DFT results

triclinic Ti6CCl12 in P1, triclinic was studied in r²SCAN+U, where its Ti 3d orbital occupancy per atom equals 2.6, its occupied Ti 3d band center relative to the valence band maximum equals -2.44 eV, its C 2p orbital occupancy per atom equals 3.5, its occupied C 2p band center relative to the valence band maximum equals -3.10 eV, its Cl 3p orbital occupancy per atom equals 5.4 and its occupied Cl 3p band center relative to the valence band maximum equals -4.11 eV.
Within r2SCAN, monoclinic SmEr3S6 in P2_1/m, monoclinic is found to have a Sm 5d orbital occupancy per atom of 1.8, an Er 5d orbital occupancy per atom of 1.8, a S 3p orbital occupancy per atom of 4.7 and an occupied S 3p band center relative to the valence band maximum of -2.25 eV.
Within r2SCAN, In2SnTeO8 in Cmmm is found to have a Sn 5p orbital occupancy per atom of 0.9, an occupied Sn 5p band center relative to the valence band maximum of -3.80 eV, a Te 5s orbital occupancy per atom of 0.7, an occupied Te 5s band center relative to the valence band maximum of -9.71 eV, a Te 5p orbital occupancy per atom of 1.3 and an occupied Te 5p band center relative to the valence band maximum of -5.51 eV.
Within r2SCAN, CuTaTe2 in P21/m is found to have a Te 5p orbital occupancy per atom of 4.4 and a centroid of the occupied Te 5p PDOS (EF = 0) of -3.81 eV.
Within r²SCAN+rVV10, monoclinic Ag2PbRuBr8 in P2/m, monoclinic is found to have an Ag 4d orbital occupancy per atom of 9.9, a centroid of the occupied Ag 4d PDOS (EF = 0) of -2.66 eV, a Pb 6s orbital occupancy per atom of 2.0, a centroid of the occupied Pb 6s PDOS (EF = 0) of -7.24 eV, a Pb 6p orbital occupancy per atom of 1.4 and a Ru 4d orbital occupancy per atom of 6.7.
rhombohedral Ta6C3N in R3, rhombohedral was studied in r2SCAN, where its Ta 5d orbital occupancy per atom equals 3.6, its centroid of the occupied Ta 5d PDOS (EF = 0) equals -3.29 eV, its C 2p orbital occupancy per atom equals 3.3, its centroid of the occupied C 2p PDOS (EF = 0) equals -4.81 eV, its N 2p orbital occupancy per atom equals 4.1 and its centroid of the occupied N 2p PDOS (EF = 0) equals -6.37 eV.
Within r2SCAN, orthorhombic Cu5Al2Si in Pbam, orthorhombic is found to have a Cu 3d orbital occupancy per atom of 9.7, a centroid of the occupied Cu 3d PDOS (EF = 0) of -3.99 eV, an Al 3p orbital occupancy per atom of 2.7, a centroid of the occupied Al 3p PDOS (EF = 0) of -4.56 eV, a Si 3p orbital occupancy per atom of 3.2 and a centroid of the occupied Si 3p PDOS (EF = 0) of -4.81 eV.
hexagonal MgHfGa in P6_3/mmc, hexagonal was studied in r2SCAN, where its Hf 5d orbital occupancy per atom equals 3.3, its centroid of the occupied Hf 5d PDOS (EF = 0) equals -2.04 eV, its Ga 4s orbital occupancy per atom equals 1.3, its centroid of the occupied Ga 4s PDOS (EF = 0) equals -7.02 eV, its Ga 4p orbital occupancy per atom equals 3.0 and its centroid of the occupied Ga 4p PDOS (EF = 0) equals -2.71 eV.
monoclinic IrPt3Si4 in Pm, monoclinic was studied in r2SCAN, where its Ir 5d orbital occupancy per atom equals 8.1, its centroid of the occupied Ir 5d PDOS (EF = 0) equals -4.06 eV, its Pt 5d orbital occupancy per atom equals 8.9, its centroid of the occupied Pt 5d PDOS (EF = 0) equals -5.04 eV, its Si 3p orbital occupancy per atom equals 2.7 and its centroid of the occupied Si 3p PDOS (EF = 0) equals -5.19 eV.
Within r2SCAN, trigonal Mn2Ni3Ga in P-3m1, trigonal is found to have a Mn 3d orbital occupancy per atom of 5.6, a centroid of the occupied Mn 3d PDOS (EF = 0) of -3.04 eV, a Ni 3d orbital occupancy per atom of 8.8, a centroid of the occupied Ni 3d PDOS (EF = 0) of -2.63 eV, a Ga 4s orbital occupancy per atom of 1.3 and a centroid of the occupied Ga 4s PDOS (EF = 0) of -7.80 eV.
Within r2SCAN, orthorhombic BaTeO4 in Pbcn, orthorhombic is found to have a Ba 5p orbital occupancy per atom of 5.9, an occupied Ba 5p band center relative to the valence band maximum of -10.12 eV, a Te 5s orbital occupancy per atom of 0.7, an occupied Te 5s band center relative to the valence band maximum of -9.36 eV, a Te 5p orbital occupancy per atom of 1.3 and an occupied Te 5p band center relative to the valence band maximum of -5.11 eV.
tetragonal BaCa3Pt in I4mm, tetragonal was studied in r²SCAN+rVV10, where its Ba 5p orbital occupancy per atom equals 6.0, its centroid of the occupied Ba 5p PDOS (EF = 0) equals -14.21 eV, its Pt 5d orbital occupancy per atom equals 9.5 and its centroid of the occupied Pt 5d PDOS (EF = 0) equals -3.20 eV.